{"compound": "Au2BrI", "space_group": "P-421m", "method": "HSE06+D3(BJ)", "minimum optical phonon frequency ω_min at the Γ point (imaginary modes negative) [cm⁻¹]": 23.79}
{"compound": "ordered Mg0.5Cd0.25Hg0.25S0.5Se0.5", "space_group": "Pmm2", "system": "+1.5% (010) biaxial strain", "method": "PBEsol", "minimum optical phonon frequency ω_min at the Γ point (imaginary modes negative) [cm⁻¹]": 30.02}
{"compound": "Pt2SeS", "space_group": "Fmmm", "system": "-0.75% uniaxial strain along [100]", "method": "HSE06", "minimum optical phonon frequency ω_min at the Γ point (imaginary modes negative) [cm⁻¹]": 83.41}
{"compound": "CdHg6Te7", "space_group": "R3m", "method": "r2SCAN", "minimum optical phonon frequency ω_min at the Γ point (imaginary modes negative) [cm⁻¹]": 13.19}
{"compound": "YNiAg", "space_group": "Cmcm", "method": "PET-OMat-S (machine-learned potential)", "minimum optical phonon frequency ω_min at the Γ point (imaginary modes negative) [cm⁻¹]": 84.23}
{"compound": "zircon-type ScVO4", "space_group": "I41/amd", "method": "PBEsol", "minimum optical phonon frequency ω_min at the Γ point (imaginary modes negative) [cm⁻¹]": 97.51, "isotropic average of the lattice thermal conductivity tensor at 300 K [W/mK]": 3.713, "basal-plane (⊥ c) lattice thermal conductivity at T = 300 K [W/mK]": 3.794, "lattice thermal conductivity parallel to c (300 K) [W/mK]": 3.552, "orientation-averaged phonon thermal conductivity at 300 K for isotopically pure material [W/mK]": 3.716}
{"compound": "ferroelectric orthorhombic HfO2", "system": "+2% (100) biaxial strain", "expt.": "unstrained HfO2 (phase not stated): thermal conductivity = 1.67 W/(m K) (311 K)", "method": "r2SCAN", "minimum optical phonon frequency ω_min at the Γ point (imaginary modes negative) [cm⁻¹]": 114.3, "isotropic average of the lattice thermal conductivity tensor at 300 K [W/mK]": 8.551, "orientation-averaged phonon thermal conductivity at 300 K for isotopically pure material [W/mK]": 8.569}
{"compound": "WRu4Al3", "space_group": "I4/mmm", "system": "-2.25% axial strain along [100] at fixed cross-section", "method": "MACE-MPA-0 (machine-learned potential)", "minimum optical phonon frequency ω_min at the Γ point (imaginary modes negative) [cm⁻¹]": 122.7}
{"compound": "Ag2CdTiS2Se2", "space_group": "Fmm2", "method": "SevenNet-l3i5 (machine-learned potential)", "minimum optical phonon frequency ω_min at the Γ point (imaginary modes negative) [cm⁻¹]": 38.69}
{"compound": "In2BiSe", "space_group": "R-3m", "method": "LDA", "minimum optical phonon frequency ω_min at the Γ point (imaginary modes negative) [cm⁻¹]": 81.98}
{"compound": "PbO2", "space_group": "I41/amd", "system": "+3% biaxial strain in the (100) plane", "method": "PBEsol", "minimum optical phonon frequency ω_min at the Γ point (imaginary modes negative) [cm⁻¹]": 71.92}
{"compound": "CsPbGaCl6", "space_group": "P312", "method": "MACE-MPA-0+D3(BJ) (machine-learned potential)", "minimum optical phonon frequency ω_min at the Γ point (imaginary modes negative) [cm⁻¹]": -34.69}
{"compound": "Ti3NbAl2C2", "space_group": "P3m1", "method": "PBEsol", "minimum optical phonon frequency ω_min at the Γ point (imaginary modes negative) [cm⁻¹]": 93.51}
{"compound": "YScInN3", "space_group": "P3m1", "system": "-1.5% (10-10) biaxial strain", "method": "r2SCAN", "minimum optical phonon frequency ω_min at the Γ point (imaginary modes negative) [cm⁻¹]": 109.1, "isotropic average of the lattice thermal conductivity tensor at 300 K [W/mK]": 12.01, "basal-plane (⊥ c) lattice thermal conductivity at T = 300 K [W/mK]": 13.27, "lattice thermal conductivity parallel to c (300 K) [W/mK]": 9.502, "orientation-averaged phonon thermal conductivity at 300 K for isotopically pure material [W/mK]": 12.02}
{"compound": "SnGe3Si8", "space_group": "P3m1", "method": "PET-OMAD-S (machine-learned potential)", "minimum optical phonon frequency ω_min at the Γ point (imaginary modes negative) [cm⁻¹]": 41.12, "isotropic average of the lattice thermal conductivity tensor at 300 K [W/mK]": 27.62, "basal-plane (⊥ c) lattice thermal conductivity at T = 300 K [W/mK]": 33.48, "lattice thermal conductivity parallel to c (300 K) [W/mK]": 15.89, "orientation-averaged phonon thermal conductivity at 300 K for isotopically pure material [W/mK]": 30.95}
{"compound": "KAsF6", "space_group": "R-3", "system": "with the lattice vectors of KPF6", "method": "r2SCAN", "minimum optical phonon frequency ω_min at the Γ point (imaginary modes negative) [cm⁻¹]": 87.77, "direction-averaged optical dielectric constant": 2.028, "long-wavelength refractive index n∞ averaged over polarisation directions": 1.424, "optical anisotropy Δn (ne − no)": 0.012}
{"compound": "Zr2NiAl", "space_group": "Pmm2", "method": "PET-OMat-S (machine-learned potential)", "minimum optical phonon frequency ω_min at the Γ point (imaginary modes negative) [cm⁻¹]": 74.94}
{"compound": "Ba2As", "space_group": "I4/mmm", "system": "+3% (100) biaxial strain", "method": "HSE06", "minimum optical phonon frequency ω_min at the Γ point (imaginary modes negative) [cm⁻¹]": -49.91}
{"compound": "Ba2Rh", "space_group": "P-3m1", "system": "on the lattice of Ba2Au", "method": "HSE06", "minimum optical phonon frequency ω_min at the Γ point (imaginary modes negative) [cm⁻¹]": 20.50}
{"compound": "PbGeS2Se2", "space_group": "C2/m", "method": "rVV10", "minimum optical phonon frequency ω_min at the Γ point (imaginary modes negative) [cm⁻¹]": -112.7}
{"compound": "Sr2Hf3O8", "space_group": "C2/m", "system": "at a pressure of 1.5 GPa", "method": "r2SCAN", "minimum optical phonon frequency ω_min at the Γ point (imaginary modes negative) [cm⁻¹]": 88.52, "direction-averaged optical dielectric constant": 3.547, "long-wavelength refractive index n∞ averaged over polarisation directions": 1.883}
{"compound": "PdTl2F6", "space_group": "Fm-3m", "method": "r2SCAN", "minimum optical phonon frequency ω_min at the Γ point (imaginary modes negative) [cm⁻¹]": 44.17, "direction-averaged optical dielectric constant": 2.981, "long-wavelength refractive index n∞ averaged over polarisation directions": 1.727, "optical anisotropy Δn (ne − no)": 0.000}
{"compound": "ordered Ge0.625Si0.375", "space_group": "Cm", "system": "-2% (010) biaxial strain", "method": "Tersoff (force field)", "minimum optical phonon frequency ω_min at the Γ point (imaginary modes negative) [cm⁻¹]": 117.8}
{"compound": "HfSn2S6", "space_group": "R-3", "method": "HSE06+D3(BJ)", "minimum optical phonon frequency ω_min at the Γ point (imaginary modes negative) [cm⁻¹]": 37.32}
{"compound": "AuBGeO4", "space_group": "I-4", "method": "PBEsol", "minimum optical phonon frequency ω_min at the Γ point (imaginary modes negative) [cm⁻¹]": 34.18}
{"compound": "LiLa2NbO6", "space_group": "P21/c", "system": "-0.5% biaxial strain in the (001) plane", "method": "PBEsol", "minimum optical phonon frequency ω_min at the Γ point (imaginary modes negative) [cm⁻¹]": 71.23, "direction-averaged optical dielectric constant": 5.041, "long-wavelength refractive index n∞ averaged over polarisation directions": 2.245}
{"compound": "AgAl2S3I", "space_group": "Cm", "method": "MACE-MPA-0+D3(BJ) (machine-learned potential)", "minimum optical phonon frequency ω_min at the Γ point (imaginary modes negative) [cm⁻¹]": 27.91}
{"compound": "Sn2GeSi9", "space_group": "P3m1", "system": "-1.2% [0001] uniaxial strain", "method": "SevenNet-l3i5 (machine-learned potential)", "minimum optical phonon frequency ω_min at the Γ point (imaginary modes negative) [cm⁻¹]": 37.38}
{"compound": "BeCdPo2", "space_group": "Pmn2_1", "method": "PET-MAD-S 1.6 (machine-learned potential)", "minimum optical phonon frequency ω_min at the Γ point (imaginary modes negative) [cm⁻¹]": 26.18}
{"compound": "ordered Hg0.4Zn0.6S0.2Se0.8", "space_group": "R3m", "system": "(11-20) biaxial strain, ε∥ = +3.6%, ε⊥ = 0", "method": "PBEsol", "minimum optical phonon frequency ω_min at the Γ point (imaginary modes negative) [cm⁻¹]": 23.47}
{"compound": "ScBrI2", "space_group": "C2/m", "method": "HSE06+D3", "minimum optical phonon frequency ω_min at the Γ point (imaginary modes negative) [cm⁻¹]": 25.75}
{"compound": "Zr4AgGa", "space_group": "I422", "method": "PET-OMat-S (machine-learned potential)", "minimum optical phonon frequency ω_min at the Γ point (imaginary modes negative) [cm⁻¹]": 81.32}